| Compound | System | Theory | Shortest bond of Ta (at its best place at the wall) [Å] | Bader charge of Ta (at its best place at the wall) [e] | Shortest bond of Ta (in its preferred domain) [Å] | Bader charge of Ta (in its preferred domain) [e] |
|---|---|---|---|---|---|---|
| Ta replacing Ti at the 180° (100) DW in tetragonal-phase PbTiO3 | with a and b clamped to SrTiO3, charge +1, defect at (0.5, 0.5, 0.5) of the non-polar parent's cell, one defect per 65 Å² of wall | r²SCAN+rVV10 | 1.89 | 2.99 | 1.85 | 2.98 |